First-principles data

monoclinic KLaRbTe4Y [P2/m, monoclinic] | DFT-r2SCAN | mean nearest-neighbour (NN) distance of rubidium for a coordination number of 6 3.584 angstrom | mean nearest-neighbour (NN) distance of potassium for a coordination number of 6 3.657 angstrom
monoclinic BiKLaRbSe4 [P2/m, monoclinic] | DFT-r2SCAN | mean nearest-neighbour (NN) distance of rubidium for a coordination number of 6 3.403 angstrom | mean nearest-neighbour (NN) distance of potassium for a coordination number of 6 3.418 angstrom
monoclinic Au3Cl3Cs3KRb2 [Cm, monoclinic] | DFT-r2SCAN | mean nearest-neighbour (NN) distance of rubidium for a coordination number of 6 3.406 angstrom | mean nearest-neighbour (NN) distance of potassium for a coordination number of 6 3.318 angstrom
Cs3RbK2Au3Cl3 [Cm] | DFT-r2SCAN | mean nearest-neighbour (NN) distance of rubidium for a coordination number of 6 3.390 angstrom | mean nearest-neighbour (NN) distance of potassium for a coordination number of 6 3.304 angstrom
monoclinic Br2CsFHRb3 [Pm, monoclinic] | DFT-r2SCAN | mean nearest-neighbour (NN) distance of rubidium for a coordination number of 6 3.222 angstrom | mean nearest-neighbour (NN) distance of cesium for a coordination number of 6 3.314 angstrom